Computed values

Calculations on the Hᵢ-F_O associate in alpha-quartz germania (charge +1, spin 1/2, about C1 symmetry, nucleus: O with 2 Ge at 1.74 to 1.76 Å, 3.24 Å from the atom with the most spin) with hybrid DFT (HSE06) (remark: this charge is never the stable one) yield an oxygen-17 hyperfine interaction tensor eigenvalue closest to zero of -8.75 MHz, a ¹⁷O A-tensor eigenvalue of intermediate magnitude of -8.94 MHz, a ¹⁷O HFC principal value A_ii (greatest in magnitude) of -15.3 MHz and an A_iso^core(¹⁷O) of 1.34 MHz.
With HSE06+D3(BJ), we obtain for S on O's site near the interface of amorphous HfO2 on monolayer MoS2 (1.4 Å into the amorphous HfO2 from interface 2, at a site bonded to 3 Hf) (remark: one site in one model; this method missed its lab check) an isotropic 33S hyperfine parameter at the most spin-polarized atom in charge state +3 of 48.9 MHz.
Calculations on the gas-phase dissociative ionization e⁻ + SnMe2(OMe)2 → SnMe2(OMe) + OCH3⁺ (rearranged) + 2 e⁻ with CCSD(T)//ωB97X-D3(BJ) (remark: not checked against measurements) yield a thermochemical onset at 0 K of 10.74 eV.
With ωB97X-D3(BJ), we obtain for gaseous Te(OH)(OtBu) (name: (tert-butoxo)(hydroxo)tellurium) an energy of zero-point vibrations of 3.817 eV.
With G0W0@ωB97X-D3(BJ)//ωB97X-D3(BJ), we obtain for gaseous CuF(vtms) (name: fluoro(vinyltrimethylsilane)copper) (remark: not checked against measurements) a negative of the energy of occupied level 7 relative to vacuum, counted from the highest, degenerate levels grouped of 11.4 eV, a negative of the energy of occupied level 8 relative to vacuum, counted from the highest, degenerate levels grouped of 11.6 eV, a negative of the energy of occupied level 9 relative to vacuum, counted from the highest, degenerate levels grouped of 12.0 eV, a negative of the energy of occupied level 10 relative to vacuum, counted from the highest, degenerate levels grouped of 12.0 eV, a negative of the energy of occupied level 11 relative to vacuum, counted from the highest, degenerate levels grouped of 12.2 eV and a negative of the energy of occupied level 12 relative to vacuum, counted from the highest, degenerate levels grouped of 13.3 eV.
With DFT (r2SCAN), we obtain for an O atom (bonded to 1 In, 1 Ga and 2 Zn; 2.56 Å from the defect) at two interstitial H from a split H2 (charge 0; as one H on metal and a hydroxyl; the metals nearest to either H are In at 1.9 Å, Zn at 2.4 Å, Zn at 2.4 Å, Zn at 2.5 Å and Zn at 2.5 Å) in In-Ga-Zn oxide (amorphous, 2:1:2 metal atomic ratio) (remark: not checked against measurements; a learned potential made the glass; with the core hole its sign may differ) an initial-state oxygen 1s core-electron binding energy minus its mean value in the film without defects of -0.23 eV and an O 1s BE shift (initial state only, same atom, defective minus pristine) of -0.35 eV.
Calculations on transition state 3 along the aqueous-phase H₂O₂ oxidation pathway of the Al-P bond in cluster AlCl₂(H₂O)-PH₂, representing AlP (3 further explicit waters, etchant at 1 mol/L, multistep oxidation; at this point: 2 H transfers) with B3LYP-D4/C-PCM yield a length of the Al–P bond to the leaving group of 2.612 Å and an imaginary frequency (absolute value) of 605 cm^-1.
Calculations on Sn on P's site in InAl3P4 (P-43m) (an ordered alloy) with DFT (r2SCAN) (remark: this charge state isn't settled) yield a QTAIM charge of the Sn atom with the defect in the +2 charge state of -0.81 e and a QTAIM charge of the Sn atom with the defect in the +1 charge state of -1.27 e.
Calculations on bulk diffusion of Mg in Cu with rev-vdW-DF2 (remark: the same calculation in r2SCAN missed its lab check) yield an E_m(Mg_Cu–V_Cu) of 0.70 eV.
Calculations on an additional molybdenum atom in the amorphous Al₃O₃N matrix (charge +2, mean over cells) with DFT (r2SCAN) (remark: a learned potential made the glass) yield a Bader charge of Mo at the highest-energy point of the migration path of 1.30 e, a total spin magnetic moment at the top of the migration barrier of 4 μ_B, a minimum Mo–neighbour separation at the saddle point of the migration path of 2.05 Å and a strain energy of the glass at the transition state of migration of 5.33 eV.
With RPBE//rev-vdW-DF2, we obtain for the reaction Hf(CH₃)* + H* → Hf* + CH₄* on Hf/N-terminated HfN(100) (remark: this method puts whole depositions too far uphill) a ΔE_r (each adsorbed species calculated separately) of 0.78 eV.
Calculations on the reaction SiC(CH3)(NCH3)2* → Me-amd* + Si* on Ni(111) (Me-amd: N,N'-dimethylacetamidinate) with harmonic transition-state theory on optB88-vdW//rev-vdW-DF2 (remark: the same calculation in rev-vdW-DF2 missed its lab check on barriers; the saddle has no imaginary mode on a rigid slab) yield a log10 of the forward rate coefficient in s⁻¹ at 200 °C of 11.8, a log10 of the forward rate coefficient in s⁻¹ at 300 °C of 12.0, a log10 of the forward rate coefficient in s⁻¹ at 400 °C of 12.1 and a base-10 logarithm of the per-site reverse rate constant in s⁻¹ at 300 °C and unit coverages of -3.3.